Computed values

- MoCl4/SiH2I2 thermal ALD of MoSi2 on Mo/Si-terminated tetragonal MoSi2(110), doses: 10 Pa for 2 s then 100 Pa for 10 s, with 5 s purges: a mean-field microkinetic model on optB88-vdW//rev-vdW-DF2 (worse than guessing on published processes) (remark: this model missed its lab check; some by-products' volatility is assumed; no growth of MoSi2; that may be false, as this functional puts deposition too far uphill) net Mo growth per cycle (100 °C) 0.00 atoms/nm², net Si growth per cycle (100 °C) 0.00 atoms/nm²
- thermal ALD cycle MoOF4/purge/HI/purge/H2/purge for Mo growth on Mo(110), doses: 10 Pa for 2 s then 100 Pa for 10 s then 100 Pa for 10 s, with 5 s purges: a mean-field microkinetic model on rev-vdW-DF2 (worse than guessing on published processes) (remark: this model missed its lab check; saturation is unsure, as dense layers rebuild the surface; no growth of Mo; that may be false, as this functional puts deposition too far uphill; a gap in growth may be false, as a full layer can jam in the model) net Mo growth per cycle (400 °C) -0.036 atoms/nm²